Computed values

With PET-OMAD-S (machine-learned potential), we obtain for Ir2B3 [C2/m] (+1.5% uniaxial strain along [001], other dimensions held) a total energy per atom referenced to zero strain of 2.789 meV per atom and a uniaxial stress (tension positive) of 5.914 GPa.
Calculations on a 2D sheet of Ga3TeSeS (ε_biax = +1.5% in plane) with PET-OMat-S (machine-learned potential) yield a total energy per atom referenced to zero strain of 3.601 meV per atom and a mean in-plane stress (σxx + σyy)/2 (negative in compression) of 1.152 N/m.